reaction Al(C2H5)* + H* → Al* + C2H6* on Al/Cu-terminated η2-CuAl(001) (axes b < c < a)
functional: harmonic transition-state theory on RPBE//rev-vdW-DF2
remark: a lower minimum lies just before the saddle
log10 of the forward rate constant in s⁻¹ (200 °C, per site at unit coverages): -1.5
log10 of the forward rate constant in s⁻¹ (300 °C, per site at unit coverages): 1.0
log10 of the forward rate constant in s⁻¹ (400 °C, per site at unit coverages): 2.7

HfO2 (Pca21), N on O's site, on the O site with 4 Hf neighbours at a mean 2.18 Å, net spin 0 μB at charge +5 and 1 μB at charge +4, in a metastable form at charge +5
functional: r2SCAN
remark: it has rearranged away from the named sites; one charge is never the lowest (negative U); an unsure charge correction; one charge would lose its carrier to a band; a lower structure may be missing; such barriers missed their lab check, and real ones can be far lower
classical capture barrier from the configuration-coordinate curves (hole capture at charge +4): 0.54 eV

IrF6* on Al/Ir-terminated IrAl(110) precovered with 7.8 H*/nm², in-plane cell area 1.02 nm²
functional: r²SCAN+rVV10//rev-vdW-DF2
remark: the same calculation in rev-vdW-DF2 missed its lab check on clean surfaces; the layer rearranges into a higher form than its reference, and a lower one may exist; an adsorbed state may be short-lived
adsorption energy (negative if bound): -4.53 eV

the reaction MoI* → Mo* + I* on Mo/Si-terminated tetragonal MoSi2(110)
functional: r²SCAN+rVV10//rev-vdW-DF2
remark: the same calculation in rev-vdW-DF2 missed its lab check
activation barrier from the adsorbed reactant: 0.86 eV

amorphous oxide of In and Zn in the atomic ratio 1:1, O atom (bonded to 1 In and 2 Zn; 3.12 Å from the defect) at an O vacancy holding one H (charge -1; as H on metal; the missing O was bonded to 1 In and 2 Zn; nearest metals Zn at 1.8 Å, In at 2.4 Å, Zn at 2.4 Å, In at 3.4 Å and Zn at 3.7 Å)
functional: r2SCAN
remark: not checked against measurements; a learned potential made the glass; it may ionize in a larger cell; metals trap two of the electrons, and in HSE06 such forms are almost never as stable as charge +1; without the cell's charged background, about 0.2 eV higher per unit of positive charge; with the core hole its sign may differ
initial-state O 1s binding-energy shift (relative to its element's mean in the defect-free film): -0.09 eV
initial-state O 1s binding-energy shift (relative to the same atom without the defect): 0.27 eV

a-InGaZnO4 surface at a coverage of 6.9 OH/nm², band of the antisymmetric C-H stretch of CH3 bonded to C (4 modes per cell) at the reacting site before the step O-SiH2(NEt2)* + H2O → O-SiH2(OH)* + HNEt2 (earlier: SiH2(NEt2)2 binds at O-H and loses NEt2 as HNEt2), in-plane cell area of 1.2 nm²
functional: PBEsol
remark: not checked against measurements; one small patch, and a learned potential made the glass; rough, from few k-points
infrared intensity (per cell, summed over both in-plane directions): 45 km/mol

SiO2(0001) (α-quartz) bearing 9.7 F nm⁻², etch step (*O)SiF3 + Cl(g) → *O• + SiClF3(g) (Cl• breaking the last Si-O back bond, from the Si side; once the site has reacted with 1 HF), surface area of 1.44 nm² per cell
functional: HSE06-D3(BJ)//r²SCAN+rVV10
remark: this method missed its lab check on barriers; semilocal DFT tends to lower or remove radicals' barriers
activation barrier (from the adsorbed state): 1.63 eV
reverse barrier (from the adsorbed products): 0.51 eV
overall barrier (largest rise from any state to a later one, desorption included): 1.63 eV

pre-reaction complex of the gas-phase protonolysis MoOCl3 + (CH3)3CNH2 → MoO((CH3)3CNH)Cl2 + HCl, spin-1/2 state
functional: ωB97M-V//ωB97X-D3(BJ)
remark: not checked against measurements
enthalpy at 298 K relative to the separated reactants: -149.7 kJ/mol